Crystal  Space group  Case  Theory  Remark  Electron affinity [eV]
WSSe  P-3m1  sheet, 1 layer  DFT (r2SCAN)  doubtful  4.16